Compound & Symmetry & Case & Theory & Remark & Result \\
\hline
YSc2In3TeS5 & Cm, No. 8 & - & PBEsol & - & V/N 25 A^3/atom \\
Ta9Sn2Pb & C2/m, No. 12 & - & PBEsol & - & min. Pb–1NN distance 2.894 angstrom; distance from Pb to its farthest first-shell neighbor 3.201 angstrom \\
AlSiS3 & C2/m, No. 12 & - & HSE06+D3(BJ) & - & V/N 19 A^3/atom \\
Hf4PtPd & P4/mmm, No. 123 & +2.4% uniaxial strain along [001] & LDA & - & mean density of states in a window of roughly ±0.2 eV centred on EF 0.542 states/eV per atom; applied uniaxial stress (σ > 0 for tension) 2.133 GPa \\
Sr2Mg3CdIn2Sn2 & C2, No. 5 & - & PET-OMAD-S (machine-learned potential) & - & polycrystalline shear wave velocity 2.084 km s⁻¹; elastic Debye temperature θD 230.0 K \\
TaGe2 & Fddd & - & MS2 & - & mean density of states in a window of roughly ±0.2 eV centred on EF 0.406 states/eV per atom \\
Ta4W3 & P6/mmm, No. 191 & - & SevenNet-l3i5 (machine-learned potential) & without LO-TO splitting & highest-frequency Γ mode without LO–TO splitting 224 cm⁻¹ \\
Heusler TiRu2Al & Fm-3m, No. 225 & - & HSE06 & - & E_f -1.0 eV/atom \\